DFT results

* hexagonal Pd2PoTe (P-6m2): r2SCAN meta-GGA r2SCAN logarithmically averaged phonon energy ħω_log 8.7 meV, defect-free London length λ_L with the r2SCAN functional 49 nm, intrinsic coherence length ξ_0 from r²SCAN 239 nm, relative spread of the superconducting gap Δ_k across the Fermi surface in r2SCAN 34 %, electron–phonon coupling constant times mean square phonon energy in r2SCAN 71 meV²